DFT results

r²SCAN + T-matrix and Boltzmann transport gives Co on a lattice site in diamond-cubic Ge (charge 0, 1 unpaired e⁻, defect conc. 1E20/cm³) (remark: this method missed its lab check; leaves out scattering by the defect's spin or reorientation) an average phonon-defect scattering rate at 0.5 THz due to the mass difference only of 0.00039 ns⁻¹, an average phonon-defect scattering rate at 1 THz due to the mass difference only of 0.0068 ns⁻¹, an average phonon-defect scattering rate at 1.5 THz due to the mass difference only of 0.046 ns⁻¹, an average phonon-defect scattering rate at 2 THz due to the mass difference only of 0.35 ns⁻¹, an average phonon-defect scattering rate at 3 THz due to the mass difference only of 1.4 ns⁻¹ and an average phonon-defect scattering rate at 4 THz due to the mass difference only of 0.73 ns⁻¹.
HSE06 (partly with r²SCAN force constants) + T-matrix and Boltzmann transport predicts that K at the Ga position in β-Ga2O3 (C2/m) (octahedral Ga site, -2 charge state, free-carrier scattering neglected, defect concentration 1×10²⁰ cm⁻³) (remark: the same calculation in r2SCAN missed its lab check on dopants that give free carriers; the longest shear waves are probably too slow) has an average phonon-defect scattering rate at 1 THz due to the mass difference only of 0.015 ns⁻¹.